Q: What does HSE06 ΔSCF on r2SCAN+rVV10 geometries give for an F atom (bonded to Hf of the surface) of intact adsorbed SF4 on OH-terminated m-HfO2(-111) (terminal OH: 2.3 nm⁻², bridging OH: 2.3 nm⁻²) (coverage 0.76 per nm²) (remark: its lab check passed, but had no case like this; partly dissociated, with a bond stretched by over 18%; at best metastable, as a reacted form is lower)?
A: The core-level F 1s binding energy (from the vacuum level of the adsorbate-free surface, calibrated to one measured line) is 689.35 eV.

Q: What does HSE06 ΔSCF on r2SCAN+rVV10 geometries give for an F atom (bonded to Si of the surface; one of 2 alike) of reacted CHF3 (split into CHF (on N) and 2 × F (on Si)) on adsorbate-free β-Si3N4(0001) (coverage 0.67 per nm²) (remark: its lab check passed, but had no case like this; the surface is metastable, as it has a lower form; other products may be lower)?
A: The core-level F 1s binding energy (from the vacuum level of the adsorbate-free surface, calibrated to one measured line) is 691.26 eV.

Task: estimate the HSE06 ΔSCF on r2SCAN+rVV10 geometries result for an F atom (bonded to C, and to Al of the surface) of intact adsorbed CH2F2 on Al2O3(0001) (α phase, clean surface) (coverage 0.73 per nm²) (remark: its lab check passed, but had no case like this).
Answer: core-level F 1s binding energy (from the vacuum level of the adsorbate-free surface, calibrated to one measured line) 693.88 eV